First-principles data

We ran HSE03 on the (100) surface of YbFe4Ge2 (P42/mnm) (7.1 Å film) (remark: doubtful) and found that its WF is 4.47 eV. When a (100)-oriented AgCu3 surface (P4/nmm, #129) (t_film = 4.1 Å) is calculated with r2SCAN, the N(E) within ~0.2 eV of EF is 0.297 states/eV per atom.